DFT results

According to ωB97M-V/SMD//B3LYP-D4, the intermediate of water-mediated Ge-Si bond cleavage in Ge(SiH₃)(OH)₂-SiH₃ (SiGe cluster model) in aqueous solution (2 further explicit waters, in pure water, direct path with no adduct; at this point: with the bond broken and a new group on the center) has an IAO atomic charge at the Ge centre of 1.33 e and a partial charge on the leaving silicon from intrinsic atomic orbital analysis of -0.28 e.